Calculated properties

Compound	Symmetry	System	experiment	Functional	Remark	Result
AlSi3C3N	P3m1, No. 156	(11-20) surface	-	DFT-r2SCAN	-	surface energy per unit area 2.89 J/m2
K2Tc(BO3)2	R-3m, No. 166	-	-	DFT-r2SCAN	-	computed band-gap energy 1.53 eV
Mo3Co4ZnGe4	I-42m, No. 121	(1 0 2) surface, no spin	-	r2SCAN+rVV10	-	surface energy per unit area 2.65 J/m2
Cu2O(NO3)F	Fdd2, No. 43	(0 1 1) surface	-	r2SCAN+rVV10	may be polar	surface energy per unit area 0.42 J/m2
scandium sesquioxide (Sc2O3)	Pbcn, No. 60	no spin	Sc2O3 (Ia-3): band gap 5.9 eV (single crystal)	DFT-r2SCAN	-	computed lowest direct bandgap 4.19 eV
Ge3MoSe6	P1, No. 1	-	-	r2SCAN+rVV10	-	mean atomic volume 25.2 A^3/atom
Y4MnN5	C2/m, No. 12	-	-	DFT-r2SCAN	-	crystallographic density D_x 5.91 g/cc; energy relative to competing phases 11 meV/atom; cohesive energy per atom 6.04 eV atom⁻¹
CdGaAsO	P63mc, No. 186	-	-	r2SCAN+rVV10	-	mean atomic volume 17.7 A^3/atom
SrTi2H6	P21/c	-	-	r2SCAN+rVV10	-	mean atomic volume 10.0 A^3/atom
Pd5As3	P4/ncc	-	-	r2SCAN+rVV10	-	mean atomic volume 15.7 A^3/atom
ZrSi2O6	P-31m, No. 162	(21-31) surface	-	DFT-r2SCAN	-	surface energy per unit area 1.59 J/m2
FeInO3	P63mc	-	-	r2SCAN+U	-	computed band-gap energy 2.04 eV
Hf3NbC4	R-3m	-	-	DFT-r2SCAN	-	magnetization M 0.00 Bohr magnetons per atom
NbWMn6	Cm, No. 8	-	-	DFT-r2SCAN	-	crystallographic density D_x 9.33 g/cc; energy relative to competing phases 111 meV/atom; cohesive energy per atom 4.13 eV atom⁻¹; electronic density of states at the Fermi level N(E_F) 0.81 per eV per atom
W2Mo2Mn	R-3m, No. 166	-	-	DFT-r2SCAN	-	mean atomic volume 15.4 A^3/atom
SrMgPF	P-3m1, No. 164	-	-	DFT-r2SCAN	-	ΔE_f -2.30 eV atom⁻¹
Cr2VO6	P42/mnm	-	-	r2SCAN+U	-	ΔE_f -2.23 eV atom⁻¹
vanadyl arsenate (VO(AsO4))	Pnma, No. 62	reaction: release_O2	-	the RPA on a reaction (on r2SCAN's orbitals)	-	RPA O2 release energy 2.90 eV per molecule
AlZrF7	P21/c, No. 14	no spin	-	r2SCAN+U+rVV10	-	computed lowest direct bandgap 6.51 eV
BaNiC	I4/mmm	-	-	DFT-r2SCAN	the magnetic order is undecided	maximum local moment m_max 0.07 μ_B; magnetic polarization J 0.02 T; Fermi-level spin polarization magnitude 31 %; energy gain of the FM state over the most stable alternative spin configuration 1 meV per magnetic atom
Cu2Fe2WS5	P21/c, No. 14	-	-	r2SCAN+rVV10	-	magnetization M 0.00 Bohr magnetons per atom
Mn2FeRe2F15	Cc, No. 9	-	-	r2SCAN+U	-	weak ferromagnetic magnetization μ_0M 36.7 mT
SrCa2BiN3	C2/m, No. 12	-	-	DFT-r2SCAN	-	ΔE_f -0.83 eV atom⁻¹
CuMnSBr	Pmn21, No. 31	-	-	r2SCAN+U+rVV10	-	B_0 53 GPa
MnRuSi	P-62m, No. 189	(30-32) surface	-	DFT-r2SCAN	-	surface energy per unit area 2.10 J/m2
Na4RuO4	I4/m, No. 87	-	-	DFT-r2SCAN	-	mean atomic volume 13.6 A^3/atom
MgFe3Cu2Al4	P4/mmm, No. 123	double counting: fixed, bands: pbesol, kelvin: 600	-	PBEsol+DMFT at 600 K with a fixed double counting, paramagnetic	-	computed paramagnetic-phase band gap from dynamical mean-field theory 0.0 eV; mass enhancement m*/m from DFT+DMFT 1.62; linear specific-heat coefficient γ (DMFT, per f.u.) 38.7 mJ/(mol K²); max. long-lived local moment m_z (DMFT, PM phase) 0.73 μ_B; maximum DMFT instantaneous local moment √⟨m_z²⟩ 1.77 μ_B
Sc4Mg3Ag3	Cmmm	-	-	DFT-r2SCAN	-	mean atomic volume 20.8 A^3/atom
NiMn2Te4	P21/c, No. 14	-	-	DFT-HSE06	-	computed band-gap energy 1.67 eV
CoGeS3	P42/mnm	-	-	DFT-r2SCAN	-	maximum local moment m_max 2.20 μ_B; magnetic polarization J 0.00 T; energy gain of the FM state over the most stable alternative spin configuration -138 meV per magnetic atom
BiNi2AlO6	P21	-	-	r2SCAN+U+rVV10	-	mean atomic volume 11.0 A^3/atom
NiZr2O5	P21/c, No. 14	-	-	r2SCAN+U	-	computed lowest direct bandgap 3.53 eV